Simulation summary

Compound; Space group; System; Theory; Remark; Surface energy σ [J/m^2]
(100)-oriented Mo₂WTa₃ surface; Cmmm; 11.5 Å slab; HSEsol+SOC; doubtful: it includes the strain energy of another functional's geometry; 3.07
(110)-oriented AlTa surface; I4₁/amd; 11.1 Å slab; optB88-vdW; doubtful: it includes the strain energy of another functional's geometry; 2.27
(110)-oriented Ga₂Co₃Fe surface; P4/mmm; 8.0 Å slab; hybrid DFT (HSE06); doubtful: it includes the strain energy of another functional's geometry; 1.41
(100)-oriented SnIn₂Rh₂ surface; P4/mbm; 10.6 Å slab; hybrid DFT (HSE06); doubtful: it includes the strain energy of another functional's geometry; 1.32
(100)-oriented Zn₄Mg₅ surface; I4/mmm; 8.7 Å slab; DFT (PBEsol); -; 0.80
(100)-oriented LaBaNO surface; Pca2₁; 11.1 Å slab; SevenNet-0 (machine-learned potential); -; 0.50
HfW3C4; C2/m; (010) surface, 4.7 Å film; DFT (r2SCAN); -; 3.03
(001)-oriented Hf₂Sb surface; I4/mmm; 14.2 Å slab; DFT (LDA); doubtful: it includes the strain energy of another functional's geometry; 2.57
(112̄0)-oriented GaTi₄C₂S surface; P6̄m2; 4.7 Å slab; hybrid DFT (HSE06); doubtful: it includes the strain energy of another functional's geometry; 2.48
(0001)-oriented Ni₂Co surface; P3̄m1; 12.0 Å slab; PBEsol+SOC; -; 2.20
(110)-oriented Mo₂WNb surface; F4̄3m; 6.7 Å slab; HISS; doubtful: it includes the strain energy of another functional's geometry; 3.61
(112̄0)-oriented ordered Cd₀.₆Hg₀.₂Zn₀.₂S surface; R3m; 8.1 Å slab; Stillinger-Weber (force field); -; 0.89